rev-vdW-DF2 predicts that LiGaSTe (space group P3m1) has a density of states within about 0.2 eV of the Fermi level of 0.323 states/eV per atom.
LDA predicts that LiO<sub>6</sub>Sn<sub>2</sub>Ti (space group I4/m) has a density of states within about 0.2 eV of the Fermi level of 0.253 states/eV per atom.